The band of the symmetric Al-O stretch of O bonded to two Al and Hf (mixed with the Hf-O stretch of O bonded to two Al and Hf; skeletal bend at Al bonded to six O; one mode per cell) at the reacting site after the step O-H* + Hf(OMe)4 → O-Hf(OMe)3* + MeOH on hydroxylated α-Al2O3(0001), with 15.3 bridging OH per nm² (1.4 nm² cell) was studied in PBEsol (remark: not checked against measurements; the product may have lower forms; less sure, as it couples to atoms that were held), where its infrared intensity (per cell, field normal to the surface) equals 130 km/mol. An S atom (bonded to H and C, and to Cu of the surface) of intact adsorbed EtSH on bare Cu(111) surface (adsorbate coverage of 1.14 per nm²) was studied in r2SCAN+rVV10, where its bond length S-H equals 1.35 Å, its bond length S-C equals 1.84 Å, its bond length S-Cu (to the surface) equals 2.32 Å and its height above the adsorbate-free surface's top heavy atom equals 2.4 Å. Mgᵢ migration in GaAs (path: the lowest for long-range travel, charge +2) was studied in r²SCAN (remark: a rival form or path lies close; this method missed its lab check), where its migration volume (positive if pressure raises the barrier) equals 3.6 Å³, its slope of the migration barrier with tensile biaxial strain in the (001) plane equals -19 meV/%, its slope of the migration barrier with tensile strain under uniaxial stress along [110] (minimum over orientations) equals -25 meV/% and its slope of the migration barrier with tensile strain under uniaxial stress along [110] (maximum over orientations) equals 7 meV/%. The point defect Co_Si in Si (charge 0, spin 1/2, about C3v symmetry, nucleus: Si with 4 Si at 2.35 to 2.38 Å, 3.81 Å from the atom with the most spin, mean of 6 alike) was studied in r2SCAN on HSE06 geometries (remark: not fully relaxed; may be spin-contaminated; the isotropic part lacks core polarization), where its isotropic ²⁹Si hyperfine coupling a equals 3.31 MHz and its axial ²⁹Si hyperfine coupling b (A∥ = a + 2b) equals 1.10 MHz. Within HSE06 on r2SCAN geometries (VASP), Sb_Ge at the (111) intrinsic stacking fault in cubic Ge (Fd-3m, #227) (q = 0, incl. its charge carrier as under heavy doping, this site minus the bulk site) (remark: not checked against measurements; the cell has little or no gap) is found to have a site energy (0.4 Å from the fault's middle, in hexagonal stacking) of -0.070 eV and a site energy (2.9 Å from the fault's middle, in hexagonal stacking) of -0.047 eV. Within PBEsol (partly with r2SCAN force constants) + T-matrix and Boltzmann transport, the point defect Ge_B in cubic BN (F-43m, #216) (charge state +1, free-carrier scattering neglected, defect concentration 1 × 10²⁰ cm⁻³) (remark: the same calculation in r2SCAN missed its lab check on dopants that give free carriers; the defect's scattering is probably a little low; from a small supercell, whose images affect the defect strongly) is found to have a mean phonon-defect scattering rate from the force-constant change alone (3 THz) of 0.034 ns⁻¹, a mean phonon-defect scattering rate from the force-constant change alone (4 THz) of 0.12 ns⁻¹, a mean phonon-defect scattering rate from the force-constant change alone (6 THz) of 0.72 ns⁻¹, a mean phonon-defect scattering rate from the force-constant change alone (8 THz) of 3.0 ns⁻¹, a mean phonon-defect scattering rate from the force-constant change alone (12 THz) of 34 ns⁻¹ and a mean phonon-defect scattering rate from the force-constant change alone (16 THz) of 77 ns⁻¹. the aqueous-phase reaction between HF and SiCl(OH)₂(NHSiH₃) forming SiH₃(NH₂) and SiFCl(OH)₂ (in pure water, 1 M undissociated molecules, continuum solvation only) was studied in r2SCAN-D4/SMD//B3LYP-D4 (remark: checked against only a few measurements; the continuum hydrates HF too weakly), where its Gibbs energy of reaction at 25 °C equals -66.9 kJ/mol. The etch step (*O)2SiF2 + HF(g) → (*O)SiF3 + *OH (HF breaking the Si-O back bond) on hydroxylated α-quartz SiO₂(0001) surface with a geminal silanol density of 9.7 OH/nm² (1.44 nm^2 surface supercell) was studied in HSE06-D3(BJ)//r2SCAN+rVV10 (remark: r2SCAN+rVV10 missed its lab check on barriers; a higher saddle may lie on the way), where its activation barrier (from the adsorbed state) equals 1.58 eV, its transition-state energy (relative to the separated reactants) equals 0.95 eV and its reverse barrier equals 0.98 eV. The reaction OH(surface) + HCl(g) → Cl(surface) + H2O(g) on hydroxyl-terminated MgO(111) slab with 13.1 bridging OH per nm², modified by substituting Cl for 1.1 OH per nm² (0.92 nm^2 surface supercell) was studied in HSE06//r2SCAN+rVV10 (remark: not checked against measurements), where its mean reaction energy (from zero up to this coverage) equals -0.41 eV. Within transition-state theory on r2SCAN+rVV10, bis(ethylcyclopentadienyl)ruthenium adsorbed on a full inhibitor layer of diethyl sulfide (bound by Et2S → C2H5S* + C2H5*; 2.5 per nm²) on pristine Ru(0001) (lateral cell area 1.57 nm², under 10 Pa of gas) (remark: not checked against measurements; with estimated vibrations) is found to have a log10 of the equilibrium fractional coverage by the intact molecule, ignoring reactions (250 °C) of -7.5. The reaction Mo(CO)6 → Mo(CO)5* + CO* at a full inhibitor layer of (dimethylamino)trimethylsilane (bound by SiMe3(NMe2) → SiC5H14N* + ½ H2; 2.0 per nm²) on bare W(110) (1.48 nm² cell, gas at 10 Pa) was studied in transition-state theory on r2SCAN+rVV10 (remark: not checked against measurements; from a constrained structure, not a true saddle; the inhibitors move aside, over an unknown barrier; the rate leaves out the wait in a deeper state, so may be far too fast; the top may be a constrained point on the way into the layer; with estimated vibrations), where its log10 of the net rate per site in s⁻¹, ignoring competing reactions (150 °C) equals 4.0, its log10 of the net rate per site in s⁻¹, ignoring competing reactions (250 °C) equals 3.2 and its log10 of the net rate per site in s⁻¹, ignoring competing reactions (350 °C) equals 2.4. Within r²SCAN, an In atom (bonded to 5 O; 3.99 Å from the defect) at an O vacancy (charge 0; the missing O was bonded to 2 In and 2 Zn; nearest metals In at 1.7 Å, Zn at 1.8 Å, In at 2.4 Å, Ga at 3.0 Å and Zn at 3.5 Å) in InGaZnO₄ in the amorphous phase (remark: not checked against measurements; a learned potential made the glass; includes a lasting rearrangement of the glass; with the core hole its sign may differ) is found to have an initial-state In 1s binding-energy shift (relative to its element's mean in the defect-free film) of 0.06 eV and an initial-state In 1s binding-energy shift (relative to the same atom without the defect) of -0.01 eV.